Computed values

crystal  space group  system  theory  remark  result
C  Fd-3m  in shear on (110) along [1-10], other stresses relaxed  r²SCAN  -  energy increase ΔE relative to the unsheared crystal at 1.4% shear strain 1.7 meV per atom; energy increase ΔE relative to the unsheared crystal at 3.5% shear strain 10.7 meV per atom; energy increase ΔE relative to the unsheared crystal at 7% shear strain 42.8 meV per atom; energy increase ΔE relative to the unsheared crystal at 10.5% shear strain 96.1 meV per atom; energy increase ΔE relative to the unsheared crystal at 14% shear strain 170.5 meV per atom; energy increase ΔE relative to the unsheared crystal at 17.5% shear strain 265.3 meV per atom
Y/Ta co-doped tetragonal ZrO2 (P42/nmc) with 12.5% Y and 12.5% Ta on the cation sites  -  unstressed, disorder represented by a single Zr24Y4Ta4O64 quasirandom cell  HSE06  the same calculation in r2SCAN+rVV10 missed its lab check  one third of the trace of the static dielectric tensor at fixed strain 37.7; lowest principal static dielectric constant at constant strain 23.4; ε2^S (static, ε1^S ≤ ε2^S ≤ ε3^S, principal values) 43.5; largest principal low-frequency dielectric constant, clamped (fixed strain) 46.3
B-Nb2O5  C2/c  Ga on Nb's site, with the pure elements as reservoirs  HSE06  a hybrid suits this metal reservoir poorly; not checked against measurements  defect formation energy with EF halfway between the VBM and CBM 5.78 eV; favored charge state for the Fermi level at the gap center -2 e; ΔEf(q = 0) with the Fermi energy at the VBM 7.51 eV; ΔEf(q = -1) with the Fermi energy at the VBM 8.62 eV; ΔEf(q = -2) with the Fermi energy at the VBM 9.95 eV
polar orthorhombic (Pca21) ZrO2 with Zn on 3.12% of the cation sites and compensating vacancies on 1.56% of the O sites  -  unstressed, disorder represented by a single Zr31ZnO63 quasirandom cell  r2SCAN+rVV10  not checked against measurements  average high-frequency dielectric constant ε∞ 5.01
titanium disilicide (TiSi2)  #70  N at a vacancy trap on the Si sublattice, N adjacent to 1 Si and 3 Ti, including the cost of creating the Si vacancy, relative to gas-phase N2 and pure silicon  RPBE on rescaled r2SCAN geometries  not checked against measurements  solution energy without ZPE correction 2.29 eV; solution energy E_sol with r²SCAN ZPE 2.30 eV
gaseous InCl(NEtMe)  -  name: chloro(ethylmethylamido)indium  binary-encounter-Bethe (BEB) theory on Hartree-Fock orbitals with an ωB97M-V threshold  not checked against measurements  peak electron-impact total ionization cross section (TICS) 17.4 Å²; peak position of the electron-impact ionization cross section 74 eV
B at a Σ = 11 (113)[1-10] symmetric tilt GB in body-centred cubic Mo  -  1 solute atom per 0.99 nm²  r²SCAN  not checked against measurements  bulk-to-free-surface segregation energy of an interstitial solute in Mo, solute left as cleaved (negative ⇒ segregation favoured) -2.92 eV
phosphosilicate glass (P/Si molar ratio 0.125, simulated as Si32P4O74)  -  reaction Si-O + HF → Si-F + H-O of one molecule with one Si-O bond, for one 1.63 Å Si–O bond selected for low product energy, attacked Si coordinated by 4 O, leaving O by 2 Si, Si–O–Si angle 156°  PBE0-D3(BJ) on r2SCAN+rVV10 geometries  barely checked against measurements; the glass is a bond-switching model; probably about 0.2 eV too low, to judge by coupled cluster on molecules  reaction barrier measured from the free molecule and the empty glass 1.20 eV; ΔE‡ relative to the molecule's lowest minimum beside the bond 1.10 eV
a (001) superlattice of rutile TiO2 and HfO2  -  2 and 1 cation planes in turn, stress-free, space group P21/c, the ideal rutile cell's axes a ≤ b  PBEsol  the same calculation in PBEsol on the r2SCAN+rVV10 structure missed its lab check; the rutile cell can't hold a distortion that may lower it; functionals give different space groups  ε∞,aa 6.27; ion-clamped dielectric constant along b 6.15; ε∞ along c 7.19
bare wurtzite ZnO(10-10) surface  -  N atom (in C4H12HfN2; bonded to 2 C and Hf, and to Zn of the surface; one of 2 alike) of the adsorbed product of the step Hf(NMe2)3* → Hf(NMe2)2* + NMe2* (earlier: Hf(NMe2)4 dissociates at its bond to NMe2), adsorbed at a surface density of 0.75 × 10¹⁴ per cm²  PBEsol ΔSCF on r2SCAN+rVV10 geometries  not checked against measurements; the product may have lower forms  N 1s XPS peak shift in binding energy, with N bonded to 2 C and one Hf in vapor-phase Hf(NMe2)4 set to zero 0.38 eV
a free-standing (011) film of 4 cation layers cut from monoclinic (P21/c) HfO2  -  bare  r2SCAN+rVV10  not checked against measurements  average bond length of 2-fold coordinated surface O 1.96 angstrom; average Bader charge on surface O atoms bonded to 2 cations -1.21 e; average bond length of 3-fold coordinated surface O 2.11 angstrom; average Bader charge on surface O atoms bonded to 3 cations -1.32 e
clean Si0.5Ge0.5(001) surface with (2×1) periodicity  -  reaction Si2H6(g) → Si2H5* + H* (dissociative adsorption) at the two atoms of one dimer (bare Si and bare Si), 2.46 nm² simulation cell  transition-state theory on RPBE//r2SCAN+rVV10  r2SCAN+rVV10 missed its lab check on barriers; one random arrangement of the alloy  log10 of the rate in s⁻¹ per unoccupied site for gas-phase reactant at 1 Torr crossing the barrier at 400 °C -1.4; log10 of the rate in s⁻¹ per unoccupied site for gas-phase reactant at 1 Torr crossing the barrier at 600 °C -0.7; log10 of the rate in s⁻¹ per unoccupied site for gas-phase reactant at 1 Torr crossing the barrier at 800 °C -0.2; log10 of the rate in s⁻¹ per unoccupied site for gas-phase reactant at 1 Torr crossing the barrier at 1000 °C 0.2
Ti vacancy in a stack of monoclinic HfO2(001) between Ti3AlC(001) electrodes  -  4.1 Å inside the electrode from interface 1, at a site bonded to 4 Al + 2 C, 7.5×10¹³ per cm²  HSE06  one site in one model; run without spin; only its sign was checked against measurements  change in the barrier to electrons at the gate electrode (positive when the effective work function goes up) 0.01 eV
gaseous RuF2(CO)⁻  -  anion of: carbonyldifluororuthenium  ωB97M-V//ωB97X-D3(BJ)  -  spin multiplicity of the lowest electronic state 2
Ti-doped monoclinic ZrO2 (P21/c) with 6.25% of cation sites substituted  -  +3% biaxial strain relative to the polar phase's (001) plane, lowest-energy orientation for this phase, one Zr30Ti2O64 SQS cell  r2SCAN+rVV10  -  CN_eff(Ti) 5.2; mean bond length at Ti sites 1.984 angstrom; CN_eff(Zr) 6.6; mean bond length at Zr sites 2.143 angstrom; CN_eff(O) 3.3; mean bond length at O sites 2.135 angstrom
β-Si3N4  P63/m  C on Si's site, charge -3, spin 1/2, about C1 symmetry, nucleus: N with 3 Si at 1.66 to 1.89 Å, 2.51 Å from the atom with the most spin  HSE06  this charge is never the stable one  smallest-magnitude principal value of the ¹⁴N hyperfine tensor 6.12 MHz; principal component of A(¹⁴N) with the second-largest magnitude 6.32 MHz; largest-magnitude principal component of the nitrogen-14 hyperfine interaction 12.3 MHz; core polarisation term of the ¹⁴N isotropic HFCC -1.58 MHz